First-principles data

compound  system  theory  remark  result
O-deficient site (V_O) with added F close to the a-SiO2/a-InGaZnO4 interface  1.6 angstroms inside the SiO2 (amorphous) from interface 1  HSE06 hybrid DFT  one site in one model; includes a wider rearrangement of the stack; not checked against measurements  binding energy of F relative to a free F atom (positive if bound), Fermi level at the VBM of amorphous InGaZnO4 3.00 eV; energy released on binding a free F atom, with the Fermi level at mid-gap of amorphous InGaZnO4 4.31 eV; E_bind of F (isolated-atom reference, positive = stable against loss of the atom), EF at the amorphous InGaZnO4 CBM 5.63 eV
O-site N with added F close to the a-Al2O3/a-InGaZnO4 interface  2.5 angstroms inside the InGaZnO4 (amorphous) from interface 1  r2SCAN meta-GGA  one site in one model; includes a wider rearrangement of the stack; an unsure charge correction; not checked against measurements  energy gain on capture of a free F atom (positive if bound) without change of the charge state -1 3.38 eV; E_bind of F (isolated-atom reference, positive = stable against loss of the atom), EF at the amorphous InGaZnO4 CBM 4.15 eV
an As dangling bond (backed by one As, one Ga and one In) with added F near the interface of Al2O3 on As-terminated In0.5Ga0.5As(001)  1.3 Å into the In0.5Ga0.5As from interface 2, the lower As-terminated (001) face of In0.5Ga0.5As against Al2O3  HISS  one site in one model; the site was built around H, so may be tight; a lower structure may be missing; the passivant doesn't stay bonded at the defect; the defect moves or rebonds away from this site; not checked against measurements  energy gain on capture of a free F atom (positive if bound) without change of the charge state -1 4.09 eV; BE w.r.t. free F atom (positive = bound, midgap EF in In0.5Ga0.5As) 4.09 eV; Eb vs. free F atom (EF = Ec of In0.5Ga0.5As, > 0 if bound) 4.50 eV
DB_Si (Si2O back-bond configuration) with added F near the HfO2/Si(001) interface  depth 0.6 Å in the Si, lower (001) face against HfO2, interface 2  HSE06 hybrid DFT  one site in one model; the site was built around H, so may be tight; a lower structure may be missing; not checked against measurements  energy gain on capture of a free F atom (positive if bound) without change of the charge state 0 6.16 eV; binding energy relative to an isolated F atom with the Fermi level at the Si valence band maximum (positive = bound) 5.84 eV; binding energy relative to an isolated F atom with the Fermi level at Si midgap (positive = bound) 6.16 eV; Eb vs. free F atom (EF = EC of Si, positive if bound) 6.03 eV